With PBEsol on r²SCAN geometries, we obtain for an Pd atom dissolved interstitially in amorphous InGaZnO4 (Fermi level in the centre of the gap) (remark: not checked against measurements; a learned potential made the glass) a ground-state charge state of 2 e.
With HSE06 ΔSCF on r²SCAN geometries, we obtain for Al on La's site next to a vacancy of O in hexagonal La2O3 (P-3m1) (charge 0, on the O site with 4 La at 2.37 to 2.45 Å, atom: O with 5 La at 2.38 to 2.87 Å, 3.4 Å from the defect) (remark: such values missed their lab check) an O 1s XPS chemical shift vs. the equivalent site in the defect-free crystal of -0.32 eV and an O 1s core-level binding energy shift relative to the average over O sites in the perfect crystal of -0.59 eV.
Calculations on the fcc Ir Σ5(001) twist GB with Cl solute (solute concentration per unit boundary area: 1.35 nm⁻²) with GGA-PBEsol (remark: the same calculation in r2SCAN missed its lab check) yield a lowest segregation energy E_seg,min with respect to the most stable solute site in bulk Ir (negative if bound) of -1.90 eV.
Calculations on a free-standing (011) film of 8 cation layers cut from polar orthorhombic (Pca21) ZrO2 (polar axis c, with 3 × (O replaced by 2 F) on each face per 38 Å² cell) with PBEsol on r²SCAN+rVV10 geometries (remark: not checked against measurements) yield a difference in vacuum energy level, positively poled face minus negatively poled face of -0.32 eV.
With DD-RSH-CAM, we obtain for a Rh_In center in cubic ordered In0.25Al0.75As (P-43m, No. 215) (ordered alloy) (remark: less sure for a partly filled d or f shell; a charge may not be stable) a double donor level (+/2+) above Ev of 0.08 eV, a double donor level (+/2+) below Ec of 2.17 eV, a double acceptor level (2-/-) above Ev of 2.12 eV and a double acceptor level (2-/-) below Ec of 0.14 eV.
Calculations on the Mn_i-Au_Si complex in diamond cubic silicon (Fd-3m, No. 227) (spin state with total moment 3 μB for defect charge +1 and 4 μB for defect charge 0) with DD-r²SCAN (remark: may be a broken-symmetry spin state; from an extrapolated curve; such barriers missed their lab check, and real ones can be far lower) yield a classical barrier for electron capture at charge state +1 (configuration-coordinate diagram) of 0.96 eV and a height of the crossing point above the initial-state minimum in the configuration coordinate diagram, hole capture at q = 0 of 0.38 eV.
Calculations on an O vacancy near the interface of amorphous SiO2 on β-Ga2O3(-201) (1.2 Å into the β-Ga2O3 from interface 2, at a site bonded to 3 Ga + 1 Si) with r2SCAN meta-GGA (remark: one site in one model; a metastable level in HSE06; the same calculation in HSE06 missed its lab check) yield a charge transition level (CTL) +1/0 with the β-Ga2O3 VBM set to zero of 2.04 eV.
With r²SCAN+rVV10, we obtain for a ferroelectric Pca2_1 ZrO2(001) film sandwiched between Mo(110) electrodes under short-circuit conditions (8 cation planes thick, bcc Mo strained to fit the film, abrupt single-domain model, polarization counted from cubic fluorite, with 1/2 O added for each outermost cation at its top interface, polarized away from the top interface) (remark: not checked against measurements) a top-interface n-type SBH change from its stoichiometric value of -0.14 eV.
Calculations on a freestanding 0.93-nm-thick (0001)-oriented thin film of hexagonal titanium (P6_3/mmc, No. 194) (4-monolayer film, J ∥ [1-100], 300 K) with RPBE on rescaled r²SCAN geometries (remark: not checked against measurements; the relaxation wasn't fully converged; functionals differ widely on its moments) yield a ballistic conductance per unit width G/W of 9.46 G₀/nm, a conductance per unit cross-section in the ballistic limit of 0.782 ×10¹⁵ S/m², a ballistic G/A as a fraction of the bulk value of 1.30, a σ/σ_bulk in the constant relaxation time approximation with τ = τ_bulk of 0.960 and a G↑/(G↑ + G↓) in the ballistic limit (↑ = majority spin) of 49 %.
Calculations on Sc_Ni in NiSi(111) (Ni/Si-terminated, site depth 4.0 Å) (b < a < c setting) with BEEF-vdW on rescaled rev-vdW-DF2 geometries (remark: the same calculation in rev-vdW-DF2 missed its lab check on pure metals; metastable, as a structure with a displaced host atom lies lower) yield a Sc-on-Ni substitutional formation energy E_form with chemical potentials from the elemental solids (Ni ferromagnetic) of 1.66 eV.
Calculations on perovskite BaSnO3 ((110) film at 0% biaxial strain, space group C2/m, pseudocubic axes a ≤ b) with GGA-PBEsol (remark: the same calculation in r2SCAN+rVV10 missed its lab check; its symmetry isn't settled; the gap is narrow, which makes responses unsure; r2SCAN+rVV10 missed a lab check of how strain shifts anatase's soft mode) yield a relative contribution of the soft mode to the lattice dielectric constant along a of 0.38 and a fraction of the b-axis ionic permittivity due to the soft mode of 0.37.
With r²SCAN+rVV10//rev-vdW-DF2, we obtain for solid Y(C14H26NO2)3 (C14H26NO2 has SMILES COCCN=C(C=C([O-])C(C)(C)C)C(C)(C)C) (hypothetical molecular crystal built by substitution into the Er analogue's structure, P21/c, 4 f.u. per primitive cell) (remark: the same calculation in rev-vdW-DF2 missed its lab check on differences between like compounds) an energy of sublimation in the static-lattice approximation of 194.1 kJ/mol and an estimated sublimation enthalpy ΔH_sub at 298 K (static ΔE_sub − 2RT) of 189.1 kJ/mol.
With transition-state theory on HSE06-D3(BJ)//r²SCAN+rVV10, we obtain for the reaction O-Mn(iPr-amd)* + N2H4 → O-Mn(NHNH2)* + HiPr-amd (co-reactant's ligand exchange; following O-H* + Mn(iPr-amd)2 → O-Mn(iPr-amd)* + HiPr-amd; the grafted Mn is bonded to one O and one OH of the surface; iPr-amd = N,N'-diisopropylacetamidinato) on hydroxylated α-cristobalite SiO2(101) with 4.9 single silanols per nm² (A = 1.63 nm² per surface cell) (remark: r2SCAN+rVV10 missed its lab check on barriers; a barrierless path may exist; a lower path may exist; the products lie above the transition state) a log10 of the gas-surface reaction rate in s⁻¹ per free site at a reactant gas pressure of 1 Torr and 200 °C of 4.9, a log10 of the gas-surface reaction rate in s⁻¹ per free site at a reactant gas pressure of 1 Torr and 300 °C of 4.2, a log10 of the gas-surface reaction rate in s⁻¹ per free site at a reactant gas pressure of 1 Torr and 400 °C of 3.7, a common logarithm of the rate constant in s⁻¹ for the adsorbed reactant to cross the barrier at 100 °C of 3.8, a common logarithm of the rate constant in s⁻¹ for the adsorbed reactant to cross the barrier at 200 °C of 5.7 and a common logarithm of the rate constant in s⁻¹ for the adsorbed reactant to cross the barrier at 300 °C of 6.9.
Calculations on the P_C-As_Si complex in 4H-silicon carbide (on the hexagonal site of C and the quasi-cubic site of Si, magnetic moment 0 μB at charge +2 and 1 μB at charge +1, metastable configuration at charge +2) with r2SCAN meta-GGA (remark: the same atoms are lower as another defect; one charge is never the lowest (negative U); the pair isn't bound at some charges; from an extrapolated curve; such barriers missed their lab check, and real ones can be far lower) yield a classical barrier for electron capture at charge state +2 (configuration-coordinate diagram) of 0.00 eV, a Marcus barrier for electron capture in charge state +2 of 0.00 eV and a Marcus activation energy for hole capture by the defect in charge state +1 of 0.89 eV.
With PBEsol on HSE06 geometries, we obtain for C on O's site next to Nb on Hf's site in monoclinic HfO2 (P21/c) (charge +2, spin 1/2, on the O site with 3 Hf at a mean 2.08 Å, about C1 symmetry, nucleus: Nb with 6 O at 1.99 to 2.19 Å and 1 C at 2.02 Å, part of the defect, 2.02 Å from the atom with the most spin) (remark: transition-metal guests' couplings missed their lab check; much of the isotropic part may be the PAW potential's error; the PAW potential put a test molecule's isotropic part far off; the orbital term is left out, and may be large) a ⁹³Nb isotropic hyperfine coupling constant of 20.2 MHz.
With G0W0 from r²SCAN + r²SCAN relaxation energies, we obtain for Ir on Nb's site in B-Nb2O5 (C2/c) (remark: spin-orbit coupling matters here, and is left out; less sure for a partly filled d or f shell; a charge may not be stable; the host's gap is unsure; not converged with the cell's size; not checked against measurements) a double acceptor level (2-/-) above Ev of 2.47 eV.
Calculations on the reaction Ni(CH3CH(CH2)CH3)Cl* → Ni(CH3C(CH2)CH3)Cl* + H* on Al-terminated Ni2Al3(10-11) with optB88-vdW//rev-vdW-DF2 (remark: the same calculation in rev-vdW-DF2 missed its lab check; the barrier may be too low, as DFT didn't follow the whole path) yield a transition-state energy relative to the adsorbed reactant of 0.35 eV.
Calculations on an Ag_Ti center in rutile titanium dioxide (charge -2, spin 1/2, about C2h symmetry, nucleus: Ti with 6 O at 1.87 to 2.05 Å, 3.49 Å from the atom with the most spin, mean of 2 alike) with PBEsol on HSE06 geometries yield a Voronoi spin population of the atom of 0.019 electrons.
Calculations on an ordered alloy with Li substituting for 1 of 16 Mo atoms in molybdenum (Im-3m, No. 229) (Mo15Li (Pm-3m), neutral cell) with RPBE yield an average lattice constant a (per host unit cell) of 3.164 Å.
Calculations on a substitutional Br impurity at the As site in CuAu-ordered AlGaAs2 (P-4m2) (ordered alloy) with DD-RSH-CAM yield a most positive thermodynamically stable charge state of 2 e.
With r²SCAN-D4/SMD//B3LYP-D4, we obtain for the aqueous cleavage of the Si-C bond of SiF3-C≡CH (a cluster model of a low-k film, as made or after a plasma) by water (pure water, 3 explicit water molecules added, via the associative pathway) (remark: this method missed its lab check; the change with temperature is unreliable) a base-10 logarithm of the per-bond Eyring rate (s⁻¹) in neat water at 80 °C of 3.3 and a base-10 logarithm of the per-bond Eyring rate (s⁻¹) in neat water at 160 °C of 3.7.
With r2SCAN meta-GGA, we obtain for a silicon dangling bond back-bonded to three N atoms with an Br atom added, near the interface of Si3N4 on the polar faces of GaN (1.0 Å into amorphous Si3N4 from interface 2 (N face, (000-1), of GaN)) (remark: one site in one model; a lower structure may be missing; the defect moves or rebonds away from this site; the same calculation in HSE06 missed its lab check) an E(+1/0) − EV, with EV of GaN of 1.26 eV.
With DD-r²SCAN, we obtain for a Cr_Ga center in ZB gallium arsenide (most stable configuration of each charge state) a relaxation volume at charge -1, Fermi level at the top of the valence band of 3.5 Å³, a relaxation volume for q = -1, EF at the CBM of -14.7 Å³, a minimum dE_f/dε over defect orientations for biaxial tensile strain in the (001) plane, q = -1, EF at the VBM of -80 meV/%, a (dE_f/dε_∥)_max over orientations, (001) biaxial strain, tension positive, q = -1, EF = E_VBM of 12 meV/%, a rate of change of the formation energy with uniaxial-stress tensile strain along [110], q = -1, Fermi energy at the valence band edge, lowest value over orientations of -39 meV/% and a maximum strain derivative of the defect formation energy over orientations, uniaxial tension along [110], charge state -1, Fermi level at the VBM of 6 meV/%.
Calculations on gaseous GeMe3(O2CH) (name: (formato)trimethylgermane) with binary-encounter-Bethe (BEB) theory on G0W0 levels//ωB97X-D3(BJ) (remark: not checked against measurements) yield a ⟨σ_ion v⟩ for Maxwellian electrons at kT_e = 2 eV of 2.7e-16 m³/s, a ⟨σ_ion v⟩ for Maxwellian electrons at kT_e = 3 eV of 2.7e-15 m³/s, a ⟨σ_ion v⟩ for Maxwellian electrons at kT_e = 5 eV of 2e-14 m³/s and a ⟨σ_ion v⟩ for Maxwellian electrons at kT_e = 10 eV of 1.1e-13 m³/s.